{"compound": "cubic Mg3P2 (110) with a tetragonal Sr4As2O (001) overlayer", "method": "r2SCAN+rVV10 with HSE06 band edges", "valence-band offset (film minus the substrate) [eV]": 0.92, "conduction-band offset (film minus the substrate) [eV]": 0.43}
{"compound": "hexagonal LiPd (10-10)/SiO2 (100) [P4_12_12] junction", "method": "r2SCAN+rVV10", "shortest film–substrate distance [Å]": 1.83}